Computed values

With r²SCAN+rVV10, we obtain for RhPoBr (#12) a density of 8.38 g/cm³, an energy above competing phases of -37 meV/atom and a cohesive energy of 3.67 eV/atom.
Calculations on Na2Li2MgTl5 (#127) with r2SCAN yield a density of 7.42 g/cm³, an energy above competing phases of 58 meV/atom, a cohesive energy of 1.87 eV/atom and a states at Fermi level of 0.42 per eV per atom.
Calculations on Sc2B3 (#166) with r2SCAN yield a density of 3.52 g/cm³, an energy above competing phases of 11 meV/atom, a cohesive energy of 6.13 eV/atom and a states at Fermi level of 0.46 per eV per atom.
With r²SCAN+rVV10, we obtain for PbBrCl3 (#2) a density of 4.67 g/cm³ and a cohesive energy of 2.60 eV/atom.
Calculations on Ra3BaPt2 (#156) with r2SCAN yield a density of 6.86 g/cm³, an energy above competing phases of 2 meV/atom, a cohesive energy of 3.63 eV/atom and a states at Fermi level of 0.44 per eV per atom.
Calculations on TaON (I41md) with r2SCAN yield a density of 8.93 g/cm³, an energy above competing phases of 74 meV/atom and a cohesive energy of 7.30 eV/atom.
With r2SCAN, we obtain for K2Na6Ni3Ga4 (#164) a density of 2.44 g/cm³, an energy above competing phases of 58 meV/atom, a cohesive energy of 2.37 eV/atom and a states at Fermi level of 0.47 per eV per atom.
Calculations on LiSc2Cu3P4 (#156) with r²SCAN+rVV10 yield a density of 4.41 g/cm³, an energy above competing phases of 47 meV/atom, a cohesive energy of 4.49 eV/atom and a states at Fermi level of 0.39 per eV per atom.
Calculations on CaGa2Te4 (#111) with r²SCAN+rVV10 yield a density of 4.53 g/cm³, an energy above competing phases of 160 meV/atom and a cohesive energy of 3.28 eV/atom.
Calculations on TlTaBr5Cl3 (#1) with r²SCAN+rVV10 yield a density of 5.08 g/cm³ and a cohesive energy of 3.25 eV/atom.
Calculations on HfTiNb2 (Fm-3m) with r2SCAN yield a density of 9.16 g/cm³, an energy above competing phases of 149 meV/atom and a states at Fermi level of 1.55 per eV per atom.
With r2SCAN, we obtain for LiPd4H4 (I4/m) a density of 8.55 g/cm³, an energy above competing phases of 18 meV/atom, a cohesive energy of 3.24 eV/atom and a states at Fermi level of 0.23 per eV per atom.
With r²SCAN+rVV10, we obtain for ZrTiSb (#139) a density of 7.07 g/cm³, an energy above competing phases of -51 meV/atom, a cohesive energy of 5.31 eV/atom and a states at Fermi level of 0.56 per eV per atom.
With BEEF-vdW, we obtain for Ca3InSb3 (Cm) a density of 4.39 g/cm³ and a states at Fermi level of 0.01 per eV per atom.
Calculations on Rb2NiP (P-3m1) with r²SCAN+rVV10 yield a density of 3.58 g/cm³, an energy above competing phases of 61 meV/atom, a cohesive energy of 2.85 eV/atom and a states at Fermi level of 0.34 per eV per atom.
Calculations on Li5BCH2 (#187) with r2SCAN yield a density of 1.10 g/cm³, an energy above competing phases of 31 meV/atom, a cohesive energy of 3.26 eV/atom and a states at Fermi level of 0.12 per eV per atom.